We ran r2SCAN+rVV10 on the etch step (*O)3Si(OH) + HF(g) → (*O)2SiF(OH) + *OH (HF breaking the Si-O back bond, with a neighbouring group of the surface as the proton's relay) on hydroxylated α-cristobalite SiO2(101) surface with a single-silanol density of 4.9 OH/nm² (1.63 nm^2 surface supercell) (remark: this method missed its lab check on barriers; a lower path may exist) and found that its forward activation barrier starting from the adsorbed reactant is 2.06 eV, its saddle-point energy relative to the separated reactants is 1.34 eV and its transition-state energy relative to the final state, ETS − EFS is 1.18 eV. When the reaction Si2H6(g) → SiH3* + SiH3* (dissociative adsorption; the two halves go to facing atoms of two dimer rows) at whichever two nearby dimer atoms give the lowest path (bare Si and bare Si) on bare Si(001)-(2×1) surface, biaxial strain −1.5% (periodic surface cell, 2.29 nm²) is calculated with HSE06-D3(BJ)//r2SCAN+rVV10 (remark: r2SCAN+rVV10 missed its lab check on barriers; a state with two lone dangling bonds may have a lower, spin-polarized form), the surface reaction barrier from the adsorbed reactant, E_act is 0.45 eV, the ΔETS with reactants at infinite separation as reference is -0.39 eV, the reverse barrier height Eb,rev is 1.89 eV and the energetic span δE, max(Ej − Ei) with state j after state i is 0.45 eV. When the etch step (*N)2(*NH)SiCl + HF(g) + NH3(g) → (*N)2(*NH)SiF + HCl(g) + NH3(g) (HF replacing Cl, with NH3 as the proton's relay) on β-Si3N4(0001) with 6.0 Cl and 6.0 NH per nm² (1.50 nm² cell) is calculated with HSE06-D3(BJ)//r2SCAN+rVV10 with a ωB97M-V cluster correction (remark: r2SCAN+rVV10 missed its lab check on barriers; a higher saddle may lie on the way; the saddle covers only a later part of the step), the E(TS) − E(adsorbed reactants) is 0.89 eV, the saddle-point energy relative to the separated-reactant asymptote is 0.11 eV and the ΔE_overall (maximum of later-state minus earlier-state energy, incl. desorption) is 0.89 eV. We ran rev-vdW-DF2//r2SCAN+rVV10 on the reaction O-H* + SiH2(NEt2)2 → O-SiH2(NEt2)* + HNEt2 (first ligand exchange) on hydroxylated m-HfO2(-111) (2.3 terminal OH nm⁻², 2.3 bridging OH nm⁻²) (periodic surface cell, 1.31 nm²) (remark: r2SCAN+rVV10 missed its lab check on barriers; a barrierless path may exist; a higher saddle may lie on the way; a lower path may exist; the reference surface relaxed to a lower form) and found that its surface reaction barrier from the adsorbed reactant, E_act is 0.25 eV, its ΔETS with reactants at infinite separation as reference is -0.78 eV and its ΔE‡_overall, largest rise from any state to a subsequent one, desorption step included is 0.89 eV. When the etch step (*Ge)SiF3 + HF(g) → *GeH + SiF4(g) (HF breaking the last Si-Ge back bond; once the site has reacted with 2 F2) on Si0.5Ge0.5(100) 2×1 with a single F bonded to each dimer atom (initial bond lengths at one Si site: Si–F 1.56, 1.59, 1.59 Å, Si–Ge 2.36 Å, cell area 1.22 nm²) is calculated with HSE06-D3(BJ)//r2SCAN+rVV10 (remark: r2SCAN+rVV10 missed its lab check on barriers; a higher saddle may lie on the way; one random arrangement of the alloy; other bonds change too; the saddle covers only a later part of the step), the activation energy referenced to the starting configuration of the path is 1.54 eV and the saddle-point energy relative to the separated reactants is 0.50 eV.